Q: What does r²SCAN give for Zn5Cu2Ir in P4/mmm?
A: The shear modulus is 42 GPa and the Young's modulus is 114 GPa.

Q: What does G₀W₀@r2SCAN give for NdLi2CsAs2 in P-3m1 (remark: 4f levels left out)?
A: The calculated band gap by G0W0 is 1.67 eV.